HSE06//r2SCAN+rVV10 run on initially bare InP(110), after adsorbing 5.4 Br per nm², removal of one surface atom as InBr(g), 1.47 nm² cell (remark: not checked against measurements; a rebuilt layer, which a real surface needn't reach; an upper bound) finished: removal energy of the most easily removed site found, with surface species providing any ligands = 2.28 eV